Calculated properties

the gas-phase reaction CoCl2 → CoCl + Cl by a collision-limit estimate on PBE0-D3(BJ) (remark: not checked against measurements) => log10 of an upper bound on the high-pressure rate constant in s⁻¹ at 200 °C -29.8, log10 of an upper bound on the high-pressure rate constant in s⁻¹ at 300 °C -21.7, log10 of an upper bound on the high-pressure rate constant in s⁻¹ at 400 °C -16.0
gas-phase reaction InCl2Br → InClBr + Cl by a collision-limit estimate on r2SCAN-D4//PBE0-D3(BJ) (remark: not checked against measurements) => log10 of an upper bound on the high-pressure rate constant in s⁻¹ at 200 °C -21.6, log10 of an upper bound on the high-pressure rate constant in s⁻¹ at 300 °C -14.8, log10 of an upper bound on the high-pressure rate constant in s⁻¹ at 400 °C -10.1
the gas-phase reaction Ca(guan)2 → Ca(guan) + guan, guan: N,N'-diisopropyl-2-dimethylamidoguanidinato by a collision-limit estimate on ωB97M-V//PBE0-D3(BJ) (remark: not checked against measurements) => log10 of an upper bound on the high-pressure rate constant in s⁻¹ at 200 °C -26.3, log10 of an upper bound on the high-pressure rate constant in s⁻¹ at 300 °C -17.9, log10 of an upper bound on the high-pressure rate constant in s⁻¹ at 400 °C -12.0
the gas-phase reaction B(OtBu)3 → B(OtBu)2 + OtBu by a collision-limit estimate on ωB97M(2)//PBE0-D3(BJ) (remark: not checked against measurements) => log10 of an upper bound on the high-pressure rate constant in s⁻¹ at 200 °C -40.3, log10 of an upper bound on the high-pressure rate constant in s⁻¹ at 300 °C -29.5, log10 of an upper bound on the high-pressure rate constant in s⁻¹ at 400 °C -21.9
gas-phase reaction B(nPr)3 → B(nPr)2 + nPr by a collision-limit estimate on CCSD(T)//PBE0-D3(BJ) (remark: not checked against measurements) => log10 of an upper bound on the high-pressure rate constant in s⁻¹ at 200 °C -25.0, log10 of an upper bound on the high-pressure rate constant in s⁻¹ at 300 °C -17.1, log10 of an upper bound on the high-pressure rate constant in s⁻¹ at 400 °C -11.4
gas-phase reaction Si(NMe2)3(dmae) → Si(NMe2)3 + dmae, dmae: 2-dimethylaminoethoxo by a collision-limit estimate on ωB97M-V//PBE0-D3(BJ) (remark: not checked against measurements) => log10 of an upper bound on the high-pressure rate constant in s⁻¹ at 200 °C -34.6, log10 of an upper bound on the high-pressure rate constant in s⁻¹ at 300 °C -24.7, log10 of an upper bound on the high-pressure rate constant in s⁻¹ at 400 °C -17.8
gas-phase reaction AlH2Me → AlH2 + Me by a collision-limit estimate on r2SCAN-D4//PBE0-D3(BJ) (remark: not checked against measurements) => log10 of an upper bound on the high-pressure rate constant in s⁻¹ at 200 °C -17.4, log10 of an upper bound on the high-pressure rate constant in s⁻¹ at 300 °C -11.2, log10 of an upper bound on the high-pressure rate constant in s⁻¹ at 400 °C -6.9
gas-phase reaction RhCp(C2H4)(CO) → RhCp(CO) + C2H4 by a collision-limit estimate on PBE0-D3(BJ) (remark: not checked against measurements; a ground state's spin is unsure) => log10 of an upper bound on the high-pressure rate constant in s⁻¹ at 200 °C -3.7, log10 of an upper bound on the high-pressure rate constant in s⁻¹ at 300 °C 0.2, log10 of an upper bound on the high-pressure rate constant in s⁻¹ at 400 °C 2.9
gas-phase reaction GeH2(AsH3) → GeH2 + AsH3 by a collision-limit estimate on PBE0-D3(BJ) (remark: not checked against measurements) => log10 of an upper bound on the high-pressure rate constant in s⁻¹ at 200 °C 7.5, log10 of an upper bound on the high-pressure rate constant in s⁻¹ at 300 °C 9.0, log10 of an upper bound on the high-pressure rate constant in s⁻¹ at 400 °C 10.1
gas-phase reaction Y(nPr)3 → Y(nPr)2 + nPr by a collision-limit estimate on ωB97M(2)//PBE0-D3(BJ) (remark: not checked against measurements) => log10 of an upper bound on the high-pressure rate constant in s⁻¹ at 200 °C -9.9, log10 of an upper bound on the high-pressure rate constant in s⁻¹ at 300 °C -4.6, log10 of an upper bound on the high-pressure rate constant in s⁻¹ at 400 °C -0.9
gas-phase reaction Ag(iPr-fmd) → Ag + iPr-fmd, iPr-fmd: N,N'-diisopropylformamidinato by a collision-limit estimate on CCSD(T)//PBE0-D3(BJ) (remark: not checked against measurements) => log10 of an upper bound on the high-pressure rate constant in s⁻¹ at 200 °C -5.9, log10 of an upper bound on the high-pressure rate constant in s⁻¹ at 300 °C -1.9, log10 of an upper bound on the high-pressure rate constant in s⁻¹ at 400 °C 1.0
the gas-phase reaction AlCl2Br → AlCl2 + Br by a collision-limit estimate on PBE0-D3(BJ) (remark: not checked against measurements) => log10 of an upper bound on the high-pressure rate constant in s⁻¹ at 200 °C -27.7, log10 of an upper bound on the high-pressure rate constant in s⁻¹ at 300 °C -20.0, log10 of an upper bound on the high-pressure rate constant in s⁻¹ at 400 °C -14.6
gas-phase reaction [Al(NHMe)3]2 → 2 Al(NHMe)3 by a collision-limit estimate on PBE0-D3(BJ) (remark: not checked against measurements) => log10 of an upper bound on the high-pressure rate constant in s⁻¹ at 200 °C -4.8, log10 of an upper bound on the high-pressure rate constant in s⁻¹ at 300 °C -0.5, log10 of an upper bound on the high-pressure rate constant in s⁻¹ at 400 °C 2.6
gas-phase reaction [GaMe2(OMe)]2 → 2 GaMe2(OMe) by a collision-limit estimate on PBE0-D3(BJ) (remark: not checked against measurements) => log10 of an upper bound on the high-pressure rate constant in s⁻¹ at 200 °C 0.3, log10 of an upper bound on the high-pressure rate constant in s⁻¹ at 300 °C 3.7, log10 of an upper bound on the high-pressure rate constant in s⁻¹ at 400 °C 6.0
gas-phase reaction Ir(EtCp)(cod) → Ir(EtCp) + cod, cod: 1,5-cyclooctadiene by a collision-limit estimate on ωB97M-V//PBE0-D3(BJ) (remark: not checked against measurements) => log10 of an upper bound on the high-pressure rate constant in s⁻¹ at 200 °C -31.6, log10 of an upper bound on the high-pressure rate constant in s⁻¹ at 300 °C -22.2, log10 of an upper bound on the high-pressure rate constant in s⁻¹ at 400 °C -15.6
gas-phase reaction Cu(acac)(OH2) → Cu(acac) + H2O, acac: acetylacetonato by a collision-limit estimate on ωB97M-V//PBE0-D3(BJ) (remark: not checked against measurements) => log10 of an upper bound on the high-pressure rate constant in s⁻¹ at 200 °C 9.3, log10 of an upper bound on the high-pressure rate constant in s⁻¹ at 300 °C 10.6, log10 of an upper bound on the high-pressure rate constant in s⁻¹ at 400 °C 11.4